1. β-Si3N4, interstitial hydrogen neighboring silicon-site germanium (H_i–Ge_Si), charge 0, spin 1/2, about Cs symmetry, nucleus: Si with 4 N at 1.71 to 1.77 Å, 2.77 Å from the atom with the most spin, mean of 2 alike: hybrid DFT (HSE06) (remark: this charge is never the stable one; the isotropic part lacks core polarization) isotropic ²⁹Si hyperfine coupling a 1.40 MHz, axial ²⁹Si hyperfine coupling b (A∥ = a + 2b) -1.06 MHz
2. single Zn interstitial in amorphous SiO2 containing one OH group for every six Si atoms, averaged over cells with only the lowest-energy site of each counted: DD-PBE0 on r²SCAN geometries (remark: not checked against measurements; the glass is a bond-switching model) transition level above valence band (+2/0) 5.42 eV
3. bare Cu(111), reaction Hf(NMe2)4 → C8H23HfN4* + H* (by C-H scission; Hf(NMe2)4 = tetrakis(dimethylamido)hafnium) at a full inhibitor layer of butylamine (bound by BuNH2 → C4H10N* + ½ H2; 6.1 per nm²), 1.48 nm² cell, gas at 10 Pa: transition-state theory on r²SCAN+rVV10 (remark: not checked against measurements; a surface atom is drawn up, over an unknown barrier; from a constrained structure, not a true saddle; the final products' energy is unknown; with estimated vibrations) log10 of the net rate per site in s⁻¹, ignoring competing reactions (150 °C) -51.8, log10 of the net rate per site in s⁻¹, ignoring competing reactions (250 °C) -42.9, log10 of the net rate per site in s⁻¹, ignoring competing reactions (350 °C) -36.9
4. decomposition of H2O* to OH* + H* over silicon-terminated tetragonal MoSi2(112) with preadsorbed oxygen (12.1 atoms/nm²), 1.24 nm² surface supercell: r²SCAN+rVV10//rev-vdW-DF2 (remark: the same calculation in rev-vdW-DF2 missed its lab check on clean surfaces' barriers; the surface itself rearranges; the layer has a lower arrangement that the search missed; may include a further rebuilding of the surface) activation barrier from the adsorbed reactant 0.61 eV
5. the reaction IrCl(CO)3(g) + HCOOH(g) → Ir(s) + CO2(g) + 3 CO(g) + 1/2 H2(g) + HCl(g): CCSD(T) with measured sublimation enthalpies reaction enthalpy at 298 K 1.15 eV
6. a-InGaZnO (In:Ga:Zn = 10:1:1), O atom (bonded to 2 In and 1 Ga; 3.21 Å from the defect) at interstitial H (charge +1; as a hydroxyl; nearest metals In at 2.6 Å, In at 2.7 Å, In at 2.8 Å, Ga at 3.0 Å and In at 3.2 Å): HSE06 on r²SCAN geometries (remark: such values missed their lab check; a learned potential made the glass) quadrupole coupling C_Q of ¹⁷O 5.17 MHz
7. CH2CHC adsorbed at the Ni-terminated (100) face of δ-Ni2Si, with axes b < a < c: optB88-vdW//rev-vdW-DF2 (remark: the same calculation in rev-vdW-DF2 missed its lab check) formation energy (against CH4(g) and H2(g)) 3.40 eV
8. CHNCH adsorbed on Al/Co-terminated CoAl(110): RPBE//rev-vdW-DF2 (remark: the same calculation in rev-vdW-DF2 missed its lab check) formation energy (against CH4(g), NH3(g) and H2(g)) 4.30 eV
9. a-Si:H supercell of composition H12Si108 (hydrogen atomic fraction 10%), reaction Si-Si + H2 → Si-H + H-Si of one molecule with one Si-Si bond, one Si–Si bond (2.34 Å) chosen for a low-lying TS, with 4 Si around the attacked atom and 4 Si around the leaving atom, whose other bonds lie at 93°, 104° and 139° to it: PBE0-D3(BJ) on r²SCAN+rVV10 geometries (remark: the same calculation in r2SCAN+rVV10 missed its lab check on reaction energies; a learned potential made the glass; some cells of the glass have a lower form) reaction energy (from the free gas and the empty glass, negative if favourable) -0.01 eV
10. monoclinic HfO2 with a (-301) twin boundary: DFT (r2SCAN) (remark: not checked against measurements; a lower structure may exist) grain boundary energy 1.717 J/m², excess volume per area 0.56 Å
11. alpha-quartz SiO2 (space group P3221), interstitial hydrogen neighboring silicon-site aluminum (H_i–Al_Si), charge +1, spin 1/2, about C1 symmetry, nucleus: O with 2 Si at 1.60 to 1.63 Å, 2.54 Å from the atom with the most spin: r²SCAN on HSE06 geometries (remark: HSE06, which gave the structure, may spread the hole too far) quadrupole coupling eQVzz/h of ¹⁷O -4.35 MHz, net spin on the atom (in its Voronoi cell) 0.096 electrons
12. an O vacancy near the interface of amorphous SiO2 on β-Ga2O3(010), 0.8 Å into the β-Ga2O3 from interface 1, total charge +1, reaction: H in the O vacancy → the vacancy + H on a nearby anion: r²SCAN + transition-state theory with a kT/h prefactor (remark: one path at one site in one model; an end point may not be fully relaxed; the products have a lower arrangement; not checked against measurements) log10 of the zero-point-corrected reverse rate per second (at 125 °C) 3.3, log10 of the zero-point-corrected reverse rate per second (at 400 °C) 7.5
13. gas-phase dissociation TeMeCl → TeCl + CH3: r²SCAN-D4//ωB97X-D3(BJ) (remark: not checked against measurements) bond dissociation energy at 0 K 2.04 eV
14. ZnInGaO4 (space group R3m), Nb on Ga's site, ordered model, charge +2, no free-carrier scattering, 1e20 defects/cm³, averaged over directions: r²SCAN + T-matrix and Boltzmann transport (remark: this method missed its lab check on dopants that give free carriers; the defect's scattering is probably a little low; the real, disordered material conducts heat much less well) lattice thermal conductivity at 200 K 36.5 W/(m K), lattice thermal conductivity at 400 K 15.8 W/(m K), lattice thermal conductivity at 600 K 10.2 W/(m K)
15. Σ17 (410)[001] symmetric tilt grain boundary in bcc Mo: PBEsol + Landauer transport (remark: the same calculation in r2SCAN missed its lab check) specific resistance 0.773 fΩ m², mean electron reflection probability 49.5 %, Landauer conductance per area 0.6411 ×10¹⁵ S/m²
16. W(CO)6 on an unpassivated Si(100) wafer surface, p(2×2) with buckled dimers, coverage 0.85 per nm², reacted: split into WC5O5 (on Si) and CO (on Si), 1 W-C bond opened: ωB97M-V//r²SCAN+rVV10 (remark: the same calculation in r2SCAN+rVV10 missed its lab check; other products may be lower) reactive adsorption energy from the gas (negative if exothermic) -1.90 eV
17. isolated system of two neutral ruthenium atoms, lowest electronic state found, classical scattering, repulsive part of the potential, vs. center-of-mass energy: scalar-relativistic PBE0 (remark: not checked against measurements) momentum-transfer cross section (at 100 eV) 4.40 Å², momentum-transfer cross section (at 300 eV) 2.99 Å², momentum-transfer cross section (at 1000 eV) 1.78 Å², momentum-transfer cross section (at 3000 eV) 0.967 Å²
18. bare W(110), surface W atom (bonded to H and 10 W, and to Si of the adsorbate; level with the adsorbate-free surface's top heavy atom) beside reacted SiH2I2 (split into SiH2 (on W) and 2 × I (on W)), coverage 0.88 per nm²: r²SCAN ΔSCF on r²SCAN+rVV10 geometries (remark: its lab check passed, but had no case like this; other products may be lower) core-level W 4f7/2 binding energy (from the Fermi level, calibrated to one measured line) 31.09 eV, core-level W 4f7/2 binding-energy shift (relative to the substrate's own line) -0.31 eV, initial-state part of the W 4f7/2 shift (relative to the substrate's own line) -0.26 eV, final-state (screening) part of the W 4f7/2 shift (relative to the substrate's own line) -0.05 eV
19. single Sn-for-Si substitution 1.9 Å under the mixed Co–Si termination of CoSi2(110): RPBE on rescaled rev-vdW-DF2 geometries (remark: the same calculation in rev-vdW-DF2 missed its lab check on pure metals) substitution energy (Sn taken from solid α-Sn, Si returned to solid Si) 1.64 eV, segregation energy (from the like site 3.8 Å deep, negative if this site is favored) -0.07 eV
20. a-InGaZnO (In:Ga:Zn = 1:1:2), O atom (bonded to 2 In and 2 Zn at 1.98 to 2.24 Å), defect-free quenched configuration #6: r²SCAN with semicore states (remark: such values missed their lab check; a learned potential made the glass) quadrupole coupling C_Q of ¹⁷O 3.81 MHz
21. ordered Hf0.5Zr0.5O2 (space group Pc), oxygen-site nitrogen (N_O), polar orthorhombic phase, Hf and Zr in alternate (001) planes, charge 0, spin 1/2, on the O site with 2 Hf and 1 Zr at a mean 2.11 Å, about C1 symmetry, nucleus: O with 2 Hf at 2.13 to 2.26 Å and 2 Zr at 2.13 to 2.28 Å, 2.84 Å from the atom with the most spin: PBEsol on HSE06 geometries (remark: this charge is never the stable one) isotropic ¹⁷O hyperfine coupling a -5.16 MHz, axial ¹⁷O hyperfine coupling b (A∥ = a + 2b) -4.58 MHz, quadrupole coupling eQVzz/h of ¹⁷O -1.12 MHz, net spin on the atom (in its Voronoi cell) 0.029 electrons
22. adsorbate-free Ru(0001) against model SiOCH (methylated a-SiO2, 2.8 Si-bound CH3 and 1.4 OH per square nanometre), initial uptake of bis(ethylcyclopentadienyl)ruthenium after the inhibitor chlorotrimethylsilane (100 Pa; a layer with a one-molecule gap in each cell wherever it stays), partial pressure of the precursor: 10 Pa: transition-state theory on r²SCAN+rVV10 (no better than guessing on published processes) (remark: this method missed its lab check on sticking probabilities; first steps on ideal surfaces, not a film's selectivity; one patch of a glass that a learned potential made; the limits are for a further step that takes 1 s or no time; the slab may have a lower form; this approach missed its lab check on selectivity; uptake on Ru(0001) may be too high; uptake on SiOCH may be too high) lower limit of log10 of the uptake rate on Ru(0001) over that on SiOCH (150 °C) 18.8, upper limit of log10 of the uptake rate on Ru(0001) over that on SiOCH (150 °C) 22.8
23. 3C-SiC, silicon-site rhodium (Rh_Si), +1 charge state, 1 × 10²⁰ defects per cm³, at 300 K within the relaxation time approximation, excluding scattering by free carriers: HSE06 (partly with r²SCAN force constants) + T-matrix and Boltzmann transport (remark: the same calculation in r2SCAN missed its lab check on dopants that give free carriers; the defect's scattering is probably a little low; may not be converged in the phonon mesh; from a small supercell, whose images affect the defect strongly) phonon frequency (below which 50% of the heat is carried) 2.6 THz, phonon mean free path (below which 50% of the heat is carried) 960 nm
24. clean Si(001)-2x1, Ge top layer, reaction Te (adatom) + Ge (top layer) → Te (top layer) + Ge (adatom) (an adatom's exchange into the top layer), surface cell area 2.36 nm²: r²SCAN+rVV10 zero-point correction to the activation barrier -0.03 eV, zero-point correction to the reaction energy -0.01 eV
25. sinoite (Si2ON2), nitrogen-site phosphorus (P_N): DD-RSH-CAM (remark: the carriers may be the host's own; a charge may not be stable; the host's gap may be too wide) transition level above valence band (+2/+1) 0.88 eV, transition level below conduction band (+2/+1) 7.23 eV
26. Al5W (space group P6322), interstitial carbon (C_i): RPBE (remark: not checked against measurements) formation energy relative to that of C's most stable site (extreme Al-rich limit, where a native defect costs no energy) 0.00 eV, formation energy relative to that of C's most stable site (extreme W-rich limit, where a native defect costs no energy) 0.00 eV, formation energy relative to that of C's most stable site (chemical potentials midway between their two extremes) 0.00 eV
27. a-InGaZnO (In:Ga:Zn = 1:3:6), Zn atom (neighbours O at 1.91, 1.98, 2.00 and 2.09 Å; nearest metal Ga at 2.76 Å; 3.48 Å from the defect) at interstitial H (charge 0; as H on metal; nearest metals Zn at 1.8 Å, Zn at 1.8 Å, Ga at 2.4 Å, Ga at 2.7 Å and Zn at 3.0 Å): LAK on r²SCAN geometries (remark: a learned potential made the glass; the structure isn't a minimum in HSE06; this form is never the stable one in HSE06) net s spin on the atom (in its PAW sphere) -0.002 electrons, net p spin on the atom (in its PAW sphere) -0.001 electrons, net d spin on the atom (in its PAW sphere) 0.004 electrons
28. amorphous In-Ga-Zn oxide (In:Ga:Zn = 4:1:1), O atom (bonded to 3 In; 3.96 Å from the defect) at an O vacancy holding one H (charge -1; as H on metal; the missing O was bonded to 4 In; nearest metals In at 1.8 Å, In at 2.0 Å, In at 2.6 Å, In at 2.8 Å and In at 3.4 Å): DFT (r2SCAN) (remark: such values missed their lab check; a learned potential made the glass; it may ionize in a larger cell; metals trap two of the electrons, and in HSE06 such forms are almost never as stable as charge +1) quadrupole coupling C_Q of ¹⁷O 4.28 MHz, field-gradient asymmetry η 0.20
29. one added water molecule (whole or as two hydroxyls) in amorphous In-Ga oxide (In:Ga = 1:1): DFT (r2SCAN) (remark: a learned potential made the glass; not checked against measurements, and a related check on crystals missed) standard deviation over sites beside voids of the energy as two hydroxyls less that as the whole molecule 0.21 eV
30. reaction Al(acac)(CH3)* → Al(acac)* + CH3* on Ni(111), acac: acetylacetonate: r²SCAN+rVV10//rev-vdW-DF2 (remark: this method puts whole depositions too far uphill) reaction energy (each species adsorbed separately) 0.26 eV
31. amorphous Ga-Zn oxide (Ga:Zn = 1:5), O atom (neighbours Zn at 1.83 Å (which has 3 O), Zn at 1.90 Å (4 O), Zn at 1.94 Å (4 O); 2.76 Å from the defect) at an O vacancy holding one H (charge +1; as H on metal; the missing O was bonded to 1 Ga and 2 Zn; nearest metals Ga at 1.9 Å, Zn at 2.0 Å, Zn at 2.6 Å, Zn at 2.8 Å and Zn at 2.9 Å): HSE06 ΔSCF on r²SCAN geometries (remark: not checked against measurements; a learned potential made the glass; includes a lasting rearrangement of the glass; without the cell's charged background, about 0.2 eV higher per unit of positive charge) core-level O 1s binding-energy shift (relative to its element's mean in the defect-free film) -0.48 eV
32. gas-phase dissociative electron attachment e⁻ + Ta(OEt) → Ta + OEt⁻: PBE0-D3(BJ)//ωB97X-D3(BJ) (remark: not checked against measurements; includes a large, rough spin-orbit shift; an atom's spin-orbit lowering may be too small) thermochemical threshold energy at 0 K 2.80 eV